According to PBEsol, a substitutional Sn impurity at the In site (Sn$_{\mathrm{In}}$) (site 2 of 2) in ordered In$_{0.5}$Ga$_{0.25}$Al$_{0.25}$N [No. 82] (substituted fraction x = 1/8) has a lattice constant a of 4.740 Å, a lattice constant c of 9.311 Å, a mean distance from the doped site to its 4 nearest neighbours of 2.120 Å and a change in volume per atom of 0.681 %.
At the r2SCAN+D3(BJ) level, Au (gold) [No. 225] (remark: doubtful) shows a density of states within about 0.4 eV of the Fermi level of 0.333 states/eV per atom.
According to PET-MAD-S 1.6 (machine-learned potential), TaW [No. 65] has a volume of 17 Å³/atom.
At the revPBE level, ScSi$_4$V [No. 22] shows a density of states within about 0.2 eV of the Fermi level of 0.435 states/eV per atom.
According to PBEsol, a sheet of SnPbSSe has an ionization energy of 4.2 eV.
According to PBEsol, a substitutional Se impurity at the N site (Se$_{\mathrm{N}}$) in ordered Ga$_{0.25}$Al$_{0.75}$N [No. 215] (substituted fraction x = 1/16) has a lattice constant a of 4.481 Å, a mean distance from the doped site to its 4 nearest neighbours of 2.345 Å and a change in volume per atom of 5.135 %.
According to LDA, a neutral Ru-on-Cu antisite defect (Ru$_{\mathrm{Cu}}$) in Al$_4$CuRu [No. 166] (24-atom supercell) has a density of states within about 0.4 eV of the Fermi level of 0.448 states/eV per atom.
At the r2SCAN level, Al$_3$GeMo$_3$Si$_2$ [No. 5] shows a volume of 14 Å³/atom.
According to EAM (force field), the (100) surface of Al$_5$Cu [No. 65] (3.9-Å-thick slab) has a surface energy of 1.1 J/m2.
At the PBEsol level, a substitutional B impurity at the Si site (B$_{\mathrm{Si}}$) (site 4 of 4) in ordered Sn$_{0.1}$Si$_{0.4}$Ge$_{0.5}$ [No. 8] (substituted fraction x = 1/12) shows a lattice constant a of 6.840 Å, a lattice constant b of 3.950 Å, a lattice constant c of 16.50 Å, a mean distance from the doped site to its 4 nearest neighbours of 2.146 Å and a change in volume per atom of -2.913 %.
According to MS2, a sheet of FHTl$_2$ (remark: doubtful) has an electron affinity of 3.3 eV.
At the rVV10 level, a sheet of ordered W$_{0.5}$Mo$_{0.5}$Te$_2$ [No. 59] (1-layer) shows an electron affinity of 3.9 eV.
At the SevenNet-l3i5 (machine-learned potential) level, AgCuO$_2$ [No. 12] shows a formation energy of -0.4 eV/atom.
At the PBE level, Ga$_2$InN$_3$ [No. 146] shows a lattice constant a of 5.787 Å and a lattice constant c of 16.31 Å.
According to PET-OMAD-S (machine-learned potential), the (001) surface of HfMoSi [No. 62] (8.1-Å-thick slab) has a surface energy of 2.6 J/m2.
According to LDA+U, orthorhombic vanadium(V) oxide [No. 59] has a computed band gap of 2.1 eV. Experimentally, it has a band gap of 2.2 eV (indirect).
At the r2SCAN+D3(BJ)-ATM level, B substituting for Si in stishovite (SiO2) [P42/mnm] (1 in 8) shows a substitution energy of 5.5 eV.
According to PBEsol, ordered Ga$_{0.5}$Al$_{0.5}$N [No. 166] has a computed widest gap near the Fermi level of 1.981 eV and a computed gap between filled and empty levels of 1.981 eV.
According to PBEsol, GeN$_2$OSi [No. 9] has a mean distance from Ge to its 4 nearest neighbours of 1.813 Å and a mean distance from Si to its 4 nearest neighbours of 1.708 Å.
According to PBE, a substitutional Ga impurity at the Si site (Ga$_{\mathrm{Si}}$) (next to 2 C) in CGe$_2$Si$_3$ [No. 44] (doped with 6.67% gallium, biaxially strained by +1.6% in the ordered crystal's own (001) plane) (remark: doubtful: the cell isn't fully relaxed) has a density of states within about 0.4 eV of the Fermi level of 0.085 states/eV per atom.
At the LDA level, a sheet of HfSeTe [No. 156] (3-layer-thick film) (remark: doubtful) shows a work function of 5.1 eV.
At the r2SCAN+rVV10 level, IrSi$_2$Ti [No. 26] shows a density of states within about 0.2 eV of the Fermi level of 0.568 states/eV per atom.
At the PBE level, M-type lutetium tantalate shows a computed smallest direct gap of 4.176 eV.
According to PET-OMat-S (machine-learned potential), the neutral Al self-interstitial (Al$_{\mathrm{i}}$) in AlAsGaN [No. 156] (36-atom supercell, referenced to the pure elements) has a formation energy of -2.0 eV.